Simulation summary

DFT-r2SCAN predicts that ScFeC2 in P4/nmm has a shortest C–C distance of 1.38 angstrom, a closest Fe–C contact distance of 2.11 angstrom and a closest Sc–C contact distance of 2.20 angstrom.

r2SCAN+rVV10 with HSE06 band edges predicts that N replacing Se (N_Se) in ordered CuAlTe1.5Se0.5 in C2 (growth conditions most conducive to defect formation) has a formation energy for EF in the middle of the band gap of 1.96 eV.